Calculated properties

Sr₂Bi₂O₂Se₃ (space group C2/m, no. 12), Sn-for-Bi substitution, at the defect's most favorable μ limit by r²SCAN with HSE06 band edges (remark: further charges may be stable) => energy of defect formation with the Fermi level at the gap centre 0.75 eV